{"compound": "4H-carborundum", "system": "Cr at an interstitial site (Cr_{i}), 4H, q = +1, S = 1/2, phonon–free-carrier scattering neglected, isotropic average", "method": "HSE06 (partly with r2SCAN force constants) + T-matrix and Boltzmann transport", "remark": "the same calculation in r2SCAN missed its lab check on dopants that give free carriers; the defect's scattering is probably a little low; leaves out scattering by the defect's spin or reorientation", "threshold defect concentration (lowering the lattice thermal conductivity at 300 K by 10%) [cm⁻³]": 7.5e+18, "threshold defect concentration (lowering the lattice thermal conductivity at 300 K by 50%) [cm⁻³]": 1.1e+20}